| Formula | Space group | Case | Theory | Remark | Surface formation energy [J m-2] |
|---|---|---|---|---|---|
| Sr2CaNiCu2(010) surface | Cmcm | spin-restricted | DFT (r2SCAN) | - | 0.4 |
| double perovskite Sr2FeWO6(112) surface | - | - | DFT (r2SCAN) | - | 1.1 |
| (COS)(CO2)7(001) surface | P2_1 | - | r²SCAN+rVV10 | - | 0.1 |
| Rh3Bi4(001) surface | C2/m | - | DFT (r2SCAN) | - | 0.6 |
| FeV3N4 | P63/mmc | (20-21) surface | DFT (r2SCAN) | - | 2.7 |
| MgTiO3(012) surface | P2_1/c | - | DFT (r2SCAN) | - | 1.1 |
| Ta35WN18 | P1 | (001) surface | DFT (r2SCAN) | - | 2.9 |
| Mo2Tc2C3 | P-6m2 | (0001) surface | DFT (r2SCAN) | - | 3.3 |
| Ag7Al7TcHF32(111) surface | P1 | - | DFT (r2SCAN) | may be polar | 0.6 |
| Mg2NiRhAs2(100) surface | P-4m2 | spin-restricted | DFT (r2SCAN) | perhaps lowered by a distortion | 0.9 |
| ZrZnAlGe(112) surface | I-4m2 | - | DFT (r2SCAN) | - | 1.3 |
| Cs2B3C13(0001) surface | P6/mmm | - | DFT (r2SCAN) | - | 0.3 |
| Y4ON(210) surface | P2_1/m | - | DFT (r2SCAN) | - | 1.0 |
| TiBe3(10-14) surface | R-3m | - | r²SCAN+rVV10 | - | 2.9 |
| half-Heusler MgAuSn(110) surface | F-43m | - | DFT (r2SCAN) | - | 0.9 |
| YPd4Cu6Au2(013) surface | Immm | - | DFT (r2SCAN) | - | 1.5 |